1. B2Al10AsP7Sb4 (Cm): SevenNet-0 (machine-learned potential) bulk elastic modulus 66 GPa
2. Nb5CoZn4 (P4/mmm): LDA atomic volume 14.8 Å^3/atom
3. BaMnAs2 (I4/mmm), under 1.5 GPa: HSE06 total magnetic moment per atom 0.00 μ_B/atom
4. Ga5N4As (R3m): PET-MAD-S 1.6 (machine-learned potential) lowest optical-branch frequency at the BZ center (negative for an imaginary mode) 60.41 1/cm